Computed values

At the r2SCAN level, the C11b MoSi2(110) / 4 atomic planes of hcp Ru(0001) / C11b MoSi2(110) junction (listed bottom to top, 1:3:1 surface-cell match, strain ≤ 2.4%, close-packed rows parallel) (remark: an idealized interface) shows a net Bader charge per unit area of the lower MoSi$_2$ of 3.7 e/nm², a Q$_{Bader}$/A of the Ru of -7.3 e/nm² and a net Bader charge per unit area on the top MoSi$_2$ of 3.6 e/nm².